compound; symmetry; system; method; remark; result
Te-site-doped 2H-MoTe2 (P63/mmc) with an atomic ratio S/(Te + S) of 2.08% (5.4×10²⁰ cm⁻³); -; bulk layered crystal, periodic array of neutral dopants, at the undoped r2SCAN+rVV10 lattice, no spin-orbit coupling; LAK on r²SCAN+rVV10 geometries; not checked against measurements; dopant scattering strength for electrons 0.02 eV from the band edge at scattering vector 0.59 Å⁻¹, as rms matrix element times cell volume 2 eV Å³
zinc-blende ZnS; F-43m, No. 216; S-on-Zn antisite (SZn), charge +2, Cs symmetry, local vibrational mode: the 2nd highest of 3 found about its light atoms, mainly a stretch of S-S; DFT (r2SCAN); "the structure may be metastable in r2SCAN; the ground state's spin is unsure; the defect has a further local mode, which wasn't calculated; less sure, as it changed much with one k-point"; "isotopic shift of the harmonic frequency on replacing the defect's ³²S with ³⁴S -6.1 cm⁻¹; isotope shift of the harmonic wavenumber (³⁴S in place of ³²S at an S 2.12 Å from the defect's S) -5.9 cm-1"